DFT results

Within DFT-r2SCAN, an interstitial carbon atom paired with aluminum at a substitutional site in diamond cubic Si (charge 0, C2v symmetry, atom: the defect's Al, with 1 C and 4 Si as neighbours) is found to have an on-site force constant (stiffest axis, with all other atoms held) of 20.7 eV/Å², an on-site force constant (middle axis, with all other atoms held) of 16.3 eV/Å² and an on-site force constant (softest axis, with all other atoms held) of 1.99 eV/Å².
Within PBE0-D3(BJ)//ωB97X-D3(BJ), the gas-phase dissociative ionization e⁻ + MoCpCl(CO)2 → MoCp(CO)2⁺ + Cl + 2 e⁻ (remark: not checked against measurements; a ground state's spin is unsure) is found to have a thermochemical threshold energy at 0 K of 10.82 eV.
The reaction O-H* + HfCpCl3 → O-HfCl3* + CpH (HfCpCl3 = trichloro(cyclopentadienyl)hafnium) on β-phase Si3N4(0001) covered by 6.0 OH and 6.0 NH per nm² (1.50 nm² cell) was studied in rev-vdW-DF2//r2SCAN+rVV10 (remark: r2SCAN+rVV10 missed its lab check on barriers; includes a surface proton's move; the slab has a lower form), where its activation barrier (from the adsorbed state) equals 1.62 eV.
An O atom (bonded to 1 In, 1 Ga and 2 Zn; 3.20 Å from the defect) at an O vacancy holding one H (charge +1; as H on metal; the missing O was bonded to 1 In, 1 Ga and 1 Zn; nearest metals In at 1.8 Å, Zn at 2.5 Å, Ga at 2.6 Å, In at 3.2 Å and Zn at 3.4 Å) in In-Ga-Zn oxide (amorphous, 1:1:4 metal atomic ratio) was studied in DFT-r2SCAN (remark: not checked against measurements; a learned potential made the glass; without the cell's charged background, about 0.2 eV higher per unit of positive charge; with the core hole its sign may differ), where its initial-state O 1s binding-energy shift (relative to its element's mean in the defect-free film) equals 0.13 eV and its initial-state O 1s binding-energy shift (relative to the same atom without the defect) equals 0.15 eV.
An H atom (of a hydroxyl; nearest O at 0.968 and 2.35 Å; its O has Ga at 1.85 Å (which has 4 O), Zn at 2.12 Å (5 O)) at interstitial H (charge +1; as a hydroxyl; nearest metals Ga at 2.4 Å, Zn at 2.5 Å, Zn at 2.8 Å, Zn at 2.9 Å and Zn at 2.9 Å) in In-Ga-Zn oxide (amorphous, 1:3:2 metal atomic ratio) was studied in DFT-r2SCAN (remark: such values missed their lab check, which had only other elements; a learned potential made the glass), where its quadrupole coupling C_Q of ²H equals 0.289 MHz and its field-gradient asymmetry η equals 0.08.
Within r2SCAN+rVV10, the reaction O-SiMe3* + H → O-SiMe2* + CH4 (ligand's removal by a hydrogen atom; following O-H* + SiMe3(NMe2) → O-SiMe3* + HNMe2; the grafted Si is bonded to one O of the surface) on α-cristobalite SiO2(101) with 4.9 single silanols per nm² (1.63 nm² cell) (remark: not checked against measurements) is found to have an adsorption energy before reaction (negative if bound) of -0.02 eV, a reaction energy (from the separated reactants to the separated products) of -0.65 eV, a reaction energy (from the separated reactants to the adsorbed products, before desorption) of -0.82 eV and a desorption energy of the gaseous product of 0.17 eV.
Br-doped β-Ga2O3 (C2/m, 2.78% of O sites substituted, 1.6×10²¹ cm⁻³) (periodic array of neutral dopants, site beside 3 Ga (1 of them tetrahedral), at the undoped r2SCAN lattice, no spin-orbit coupling) was studied in DFT-r2SCAN (remark: the same calculation in HSE06 missed its lab check; forms that distort the whole host were lower), where its theoretical change in the band gap on doping (between the host-like band edges) equals -0.097 eV.
The reaction SiMe3(NHSiMe3) → SiMe3* + NHSiMe3* (SiMe3(NHSiMe3) = hexamethyldisilazane) on a-HfO2 (6.7 OH/nm²) (1.19 nm² cell, gas at 10 Pa) was studied in transition-state theory on HSE06-D3(BJ)//r2SCAN+rVV10 (remark: r2SCAN+rVV10 missed its lab check on sticking probabilities; a product has no bond to the surface, and might desorb; one patch of a glass that a learned potential made; the product can fall back, so it assumes a further step that takes 1 s; with estimated vibrations), where its log10 of the net rate per site in s⁻¹, ignoring competing reactions (150 °C) equals -4.3, its log10 of the net rate per site in s⁻¹, ignoring competing reactions (250 °C) equals -6.1, its log10 of the net rate per site in s⁻¹, ignoring competing reactions (350 °C) equals -7.8 and its log10 of the net rate per site in s⁻¹, ignoring competing reactions (450 °C) equals -9.0.
Within transition-state theory with Eckart tunneling on PW6B95-D3(BJ)//ωB97X-D3(BJ), the homogeneous gas reaction Zn(CH3)2 + SiF2 → Zn(SiF2CH3)(CH3) (bond insertion) (remark: the same calculation in ωB97M-V missed its lab check on rates; may be far slower at low pressure) is found to have a log10 of the rate constant in cm³ molecule⁻¹ s⁻¹ (100 °C, high-pressure limit) of -13.9, a log10 of the rate constant in cm³ molecule⁻¹ s⁻¹ (200 °C, high-pressure limit) of -13.9, a log10 of the rate constant in cm³ molecule⁻¹ s⁻¹ (300 °C, high-pressure limit) of -13.9 and a log10 of the rate constant in cm³ molecule⁻¹ s⁻¹ (400 °C, high-pressure limit) of -13.9.
Within DFT-r2SCAN, the fcc Al(111) / L12 Al3Sc(111) junction (listed from the bottom up, matched at 4:1 surface cells, strained by up to 1.2%, close-packed rows parallel) (remark: an idealized interface) is found to have a net Bader charge per area of the lower Al of -1.0 e/nm² and a net Bader charge per area of the upper Al3Sc of 1.0 e/nm².
the surface reaction Mo(PF2)(PF3)3_ads → Mo(PF2)(PF3)2_ads + PF3_ads over Mo(110) was studied in rev-vdW-DF2 (remark: this method puts whole depositions too far uphill), where its reaction energy (each species adsorbed separately) equals -0.24 eV.
C15 CaAl2 (Fd-3m) was studied in RPBE (remark: not checked against measurements), where its Fermi surface area summed over both spins equals 26.4 Å⁻², its mean Fermi velocity equals 8.24 ×10⁵ m/s and its density of states at the Fermi level equals 0.452 states/(eV atom).